transition-state theory on optB88-vdW//r²SCAN+rVV10 run on bare Co(0001), reaction [C4H9O3P]H* + MoCl5 → [C4H9O3P]MoCl4* + HCl at a full inhibitor layer of butylphosphonic acid (bound by BuPO3H2 → PC4H10O3* + ½ H2; 5.4 per nm²), less one molecule per cell,, 1.47 nm² cell, gas at 10 Pa (remark: not checked against measurements; an upper limit; each molecule is taken to wait as the bound ion; from a constrained structure, not a true saddle; the adsorbed precursor is ionized, so this holds only at about one per cell; the top may be a constrained point on the way into the layer; with estimated vibrations) finished: log10 of the rate constant of the reaction from the adsorbed state in s⁻¹ (400 °C) = 0.2
r²SCAN+rVV10 run on W(110) + (2×1)-O(3-fold hollow) at θ = 1/2, reaction MoO2Cl2 → MoOCl2* + O*, lateral cell area: 1.13 nm² (remark: this method missed its lab check on barriers; a bond of the adsorbed molecule is much longer than in the gas; a higher saddle may lie on the way; a structure isn't fully relaxed; the path was followed in a higher electronic state) finished: activation barrier (from the adsorbed state) = 0.26 eV
rev-vdW-DF2//r²SCAN+rVV10 run on bare (100) face of TiN, bis(ethylcyclopentadienyl)ruthenium adsorbed on a full inhibitor layer of phenylphosphonic acid (bound by PhPO3H2 → PC6H6O3* + ½ H2; 4.5 per nm²), less one molecule per cell,, lateral cell area: 1.78 nm² (remark: not checked against measurements) finished: molecular adsorption energy (negative if bound) = -0.62 eV
r²SCAN+rVV10 run on amorphous Si3N4 with 4.3 F and 4.3 NH per nm², reaction N-H* + Ru(EtCp)2 → N-Ru(EtCp)* + EtCpH (Ru(EtCp)2 = bis(ethylcyclopentadienyl)ruthenium), 1.16 nm² cell (remark: one patch of a glass that a learned potential made; the slab has a lower form) finished: Bader charge of the reacting N atom at the transition state = -2.05 e, Bader charge of the reacting H atom at the transition state = 0.34 e, Bader charge of the reacting Ru atom at the transition state = 0.78 e
r²SCAN+rVV10 run on bare Cu(111), reaction [C4H9S]* + Cu(hfac)2 → hfac* + [C4H9S]Cu(hfac)* (Cu(hfac)2 = bis(hexafluoroacetylacetonato)copper) at a full inhibitor layer of butanethiol (bound by BuSH → C4H9S* + ½ H2; 6.1 per nm²), 1.48 nm² cell (remark: a surface atom is drawn up, over an unknown barrier; an inhibitor lifts off the surface, over an unknown barrier; includes a rearrangement of the surface) finished: Bader charge of the reacting S atom at the transition state = -0.39 e
optB88-vdW//r²SCAN+rVV10 run on amorphous HfO2 with 6.7×10¹⁴ OH/cm², reaction O-H* + HfCl4 → O-HfCl3* + HCl at a full inhibitor layer of pinacolborane (bound by HBpin + H* → BC6H12O2* + H2; 3.3 per nm²), lateral cell area: 1.19 nm² (remark: not checked against measurements; from a constrained structure, not a true saddle; one patch of a glass that a learned potential made; the true top may be higher) finished: transition-state energy (relative to the separated reactants) = 1.51 eV, activation barrier (from the adsorbed state) = 2.10 eV, shift of the transition-state energy by the inhibitor (inhibited less uninhibited surface, each at its best site) = 3.00 eV
optB88-vdW//r²SCAN+rVV10 run on Si0.5Ge0.5(100) surface in which each Si–Ge dimer has OH on Si and H on Ge, with the OH alternating between the two sides of the row, reaction MoF6 → MoF6* (in which the surface's Si-Ge bond parts), lateral cell area: 1.22 nm² (remark: r2SCAN+rVV10 missed its lab check on barriers; a spin crossing wasn't calculated; an electron probably moves on adsorption; its electronic state is in doubt; one random arrangement of the alloy; the path was followed in a higher electronic state) finished: activation barrier (from the adsorbed state) = 0.72 eV
RPBE//r²SCAN+rVV10 run on disordered RuO2/Ru(0001) with 3.8 OH nm⁻², a stand-in for ruthenium's native oxide, reaction O-H* + MoO2Br2 → O-MoOBr2(OH)*, lateral cell area: 1.57 nm² (remark: not checked against measurements; its electronic state is in doubt; one patch of a glass that a learned potential made; other bonds change too) finished: reaction energy (from the separated reactants to the adsorbed products) = 1.24 eV
HSE06-D3(BJ)//r²SCAN+rVV10 run on Ge(100)-(2×1), with one H on each dimer atom, reaction Ge-H* + SiCl4 → Ge-Cl* + SiHCl3, 1.28 nm² cell (remark: not checked against measurements) finished: reaction energy (from the separated reactants to the adsorbed products) = -0.37 eV, reaction energy (from the separated reactants to the separated products) = 0.01 eV, desorption energy of the gaseous product = 0.38 eV
r²SCAN+rVV10 run on bare platinum(111), H2O adsorbed on a full inhibitor layer of acetic acid (bound by AcOH → C2H3O2* + ½ H2; 7.2 per nm²), lateral cell area: 1.67 nm² (remark: includes a rearrangement of the surface) finished: change in the cell's dipole moment on adsorption (positive if its positive end points outward) = -0.18 e Å, change in work function on adsorption = 0.19 eV, zero-point correction to the adsorption energy = 0.11 eV, harmonic entropy of adsorption (250 °C, 1 bar) = -144 J/(mol K)
rev-vdW-DF2//r²SCAN+rVV10 run on methylated amorphous SiO2 (a model of SiOCH), with 2.8 Si-CH3 and 1.4 OH per nm², carrying the product of O-H* + Mo(C6H6)2 → O-Mo(C6H6)(C6H6·H)*, reaction Mo(C6H6)(C6H6·H)* + H2 → MoH(C6H6)* + C6H6·H2, lateral cell area: 1.45 nm² (remark: not checked against measurements; one patch of a glass that a learned potential made; the slab may have a lower form) finished: reaction energy (from the separated reactants to the adsorbed products) = 0.06 eV, reaction energy (from the separated reactants to the separated products) = 1.05 eV, reaction energy (from the separated reactants to the separated products, with the surface annealed) = 0.96 eV, desorption energy of the gaseous product = 0.99 eV
transition-state theory on r²SCAN+rVV10 run on bare ruthenium(0001), reaction [C4H9Si]H* + Hf(NMe2)4 → [C4H9Si]Hf(NMe2)3* + HNMe2 (Hf(NMe2)4 = tetrakis(dimethylamido)hafnium) at a full inhibitor layer of butylsilane (bound by SiH3(nBu) → SiC4H10* + H2; 6.3 per nm²), 1.57 nm² periodic slab, gas held at 10 Pa (remark: not checked against measurements; from a constrained structure, not a true saddle; the reference layer relaxed to a lower form; with estimated vibrations) finished: log10 of the prefactor of the reaction from the adsorbed state in s⁻¹ (250 °C) = 8.6, log10 of the rate constant of the reaction from the adsorbed state in s⁻¹ (250 °C) = -99.3